Compound, Space group, System, Functional, Remark, Apparent carrier concentration from the magnitude of the mean Hall coefficient at 295 K [×10²² cm⁻³], Hall mobility per nm of mean free path at 295 K [cm²/Vs]
cubic Tl3Ca, Pm-3m, r2SCAN-optimized geometry, LAK + Boltzmann transport with a constant mean free path, the same calculation in r2SCAN missed its lab check, 4.79, 1.30
orthorhombic Zn5Ba, Cmcm, "crystal structure from r²SCAN, lattice constants ordered c < b < a", PBEsol + Boltzmann transport with a constant mean free path, the same calculation in r2SCAN missed its lab check, 1.22, 2.68
ZrNiSb, Pnma, "r2SCAN structure, axes b < a < c", PBEsol + Boltzmann transport with a constant mean free path, the same calculation in r2SCAN missed its lab check, 1.68, 1.73
tetragonal Nb3Si2, P4/mbm, r2SCAN-optimized geometry, r2SCAN+SOC + Boltzmann transport with a constant mean free path, the same calculation in r2SCAN missed its lab check, 2.15, 2.15
orthorhombic Ru5Mg2B4, Pbam, "r²SCAN meta-GGA geometry, axes labelled b, a, c from longest to shortest", HSE06 + Boltzmann transport with a constant mean free path, the same calculation in r2SCAN missed its lab check; so anisotropic that a polycrystal's value can lie far from the mean, 7.13, 0.388
K2SrIn7, Cmcm, "r2SCAN structure, axes a < b < c", HSE06 + Boltzmann transport with a constant mean free path, the same calculation in r2SCAN missed its lab check, 1.01, 1.44
orthorhombic Pt2LuSi, Pnma, "crystal structure from r²SCAN, lattice constants ordered c < b < a", r2SCAN+SOC + Boltzmann transport with a constant mean free path, the same calculation in r2SCAN missed its lab check, 1.65, 1.50
orthorhombic Cu4Lu3Ge4, Immm, r2SCAN-optimized geometry with lattice parameters a < b < c, r2SCAN+SOC + Boltzmann transport with a constant mean free path, the same calculation in r2SCAN missed its lab check; so anisotropic that a polycrystal's value can lie far from the mean, 0.904, 2.31
hexagonal Ti5Ge3, P63/mcm, r2SCAN-optimized geometry, HSE06 + Boltzmann transport with a constant mean free path, the same calculation in r2SCAN missed its lab check, 1.16, 2.13
orthorhombic Sn4Sr, Cmcm, "relaxed using the r2SCAN functional, a the shortest axis and b the longest", r2SCAN + Boltzmann transport with a constant mean free path, "this method missed its lab check; the bands' parts of the mean Hall coefficient nearly cancel, so unequal scattering could change even its sign", 7.18, 0.593
tetragonal BeIr5Mg2B2, P4/mbm, r2SCAN-optimized geometry, r2SCAN + Boltzmann transport with a constant mean free path, this method missed its lab check; may not be converged; so anisotropic that a polycrystal's value can lie far from the mean, 2.75, 1.86
rocksalt TaC, Fm-3m, r2SCAN-optimized geometry, r2SCAN + Boltzmann transport with a constant mean free path, this method missed its lab check, 6.49, 1.38